Simulation summary

F adsorbed on clean Ag(100), coverage 9.0 nm⁻², 1.33 nm² cell by r2SCAN+rVV10 (remark: from a provisional projection) -> initial-state average ICOHP of the back bonds to Ag left unbroken, for surface Ag that gains 3 added F neighbours -0.65 eV, bond-averaged ICOHP for intact back bonds from surface Ag with 3 added F to neighboring Ag, after modification -0.54 eV